Simulation summary

[N12] intermetallic HfAu₂Al in Fm3̄m, No. 225: computed energy band gap = 0.00 eV
[r2SCAN+D3(BJ)] BrI₂Lu in P2₁/m, No. 11, (010) biaxial strain, ε = -1.5%: lattice parameter a = 8.082 Å, b lattice parameter = 3.929 Å, c-axis lattice parameter = 9.663 Å, density = 5.889 g/cm^3, ⟨d_NN⟩ = 2.935 Å, smallest first-neighbour distance of iodine = 2.994 Å
[AM05] intermetallic Sc₂ZnAl₃ in R3̄m, No. 166: DOS near E_F (about ±0.2 eV) = 0.721 states/eV per atom
[r2SCAN] CoCuGa2 in I-4m2: frequency of the lowest Γ-point optical mode (negative values denote imaginary frequencies) = 120.7 cm^-1
[HSE06] Pb₂CuAuO₄ (lead copper gold oxide) in P4/mmm, No. 123, at the lattice parameters of Ba₂CuAuO₄: frequency of the lowest Γ-point optical mode (negative values denote imaginary frequencies) = -115.4 cm^-1
[PBEsol] ScIn₃GaN₅ (scandium indium gallium nitride) in R3m, No. 160 (remark: without LO-TO splitting): highest phonon wavenumber at q = 0 (without LO–TO splitting) = 670 cm^-1
[r2SCAN] Li3Au4Zn in P4/mmm: density = 12.10 g/cm^3, ⟨d_NN⟩ = 2.690 Å, lattice parameter a = 3.201 Å, c-axis lattice parameter = 11.71 Å, average distance from the Li site to the atoms in its nearest-neighbour shell = 2.829 Å
[HISS] Cu₂CoCrO₄ (copper cobalt chromium oxide) in C2/m, No. 12, (001) biaxial strain, ε = -1.2%: cell volume per atom = 10.1 Å³/atom